Crystal, Symmetry, Theory, "Mean ε2 over 800–2500 nm (interband only, no Drude term)"
YRhGe, Pnma, r2SCAN, 28
MgAlSi, Pnma, r2SCAN, 52
TiIr5, Cmmm, r2SCAN, 66
Au8Al2Sn, C2/m, r2SCAN, 55
CaLa2InC, P4/mmm, r2SCAN, 17
Y2Ag3MgSe6, C2/m, r2SCAN, 4.0
Ag2Au6Zn3, C2/m, r2SCAN, 36
Zr6CoBi2, P-62m, r2SCAN, 33
ScNiPb, P-62m, r2SCAN, 26
Ba2BiTeO6, Fm-3m, r2SCAN, 0.00
LaPdAg, P-62m, r2SCAN, 36
Zr5Sn2C3, R-3m, r2SCAN, 26
Ca4AlGe3, Pmm2, r2SCAN, 8.4
SrY2Ga6, P6/mmm, r2SCAN, 17
Cu4Au4Zn3, Immm, r2SCAN, 25
Sc4Co3Al16, P4/mmm, r2SCAN, 36